Computed values

PBEsol gives the (1 1 0) surface of NbNi₂In intermetallic (P4/mmm) (4.4 Å thin film) a nearest-neighbor distance averaged over all atoms of 2.465 Å, a slab thickness d between the centres of the outermost atoms of 2.584 Å and a minimum nearest-neighbour distance of 2.366 Å.
PBEsol predicts that Fe2GeSi (Pmn21) has an a-axis lattice constant of 3.019 Å, a b of 5.493 Å, a lattice parameter c of 5.996 Å, a theoretical density of 7.094 g/cm³, a nearest-neighbor distance averaged over all atoms of 2.320 Å and a minimum nearest-neighbour distance of 2.283 Å.
MACE-MPA-0 (machine-learned potential) gives a neutral hydrogen interstitial defect (Hᵢ) in GeSi₂N₄ (Cc) (supercell size: 28 atoms, reference: pure elements) a ΔE_f of 0.0 eV.
r²SCAN predicts that a (11-20) film of GaAlN2 (about 8 Å thick) has an IP of 5.9 eV.
HSEsol gives a sheet of indium sulfide InS (P6̄m2) (thickness of 3 layers) an IP of 6.5 eV.
PBEsol gives the (0 1 0) surface of hafnium titanium silicide HfTiSi₂ (Pmn2₁) (6.6 Å thin film) a nearest-neighbor distance averaged over all atoms of 2.465 Å, a slab thickness d between the centres of the outermost atoms of 5.021 Å and a minimum nearest-neighbour distance of 2.389 Å.
PBE+D3 gives the (1 1 0) surface of indium antimonide InSb (7.0 Å thin film) a calculated VBM–CBM gap of 0.3 eV. In experiments on bulk InSb (sphalerite, F-43m), the band gap is 0.18 eV (at Γ).
PBEsol gives the (1 1 0) surface of CuNi intermetallic (P4/mmm) (5.3 Å thin film) a nearest-neighbor distance averaged over all atoms of 2.432 Å, a slab thickness d between the centres of the outermost atoms of 3.544 Å and a minimum nearest-neighbour distance of 2.381 Å.
PBE gives the neutral sulfur self-interstitial (Sᵢ) in thallium bismuth sulfide TlBiS₂ (R3̄m) ((0001)-oriented, in-plane biaxial strain of +1.5%, supercell size 28 atoms) a maximum change in position of a host atom of 0.755 Å.
MACE-MPA-0 (machine-learned potential) gives an iodine dopant on a selenium site (I_Se) in Cd₂Hg₂SeTe₃ (P3m1) (1 out of 4) a substitution energy E_sub of -0.2 eV.
SevenNet-0 (machine-learned potential) gives a sheet of TiSSe (P3m1) (thickness 1 layer) (remark: doubtful: it includes the strain energy of another functional's geometry) an enthalpy of formation of -1.2 eV/atom.
PBE predicts that a lithium dopant on a magnesium site (Li_Mg) (site 2 of 2) in Mg₄GeSnO₈ (P3m1) (1 out of 8) has a substitution energy E_sub of 4.1 eV.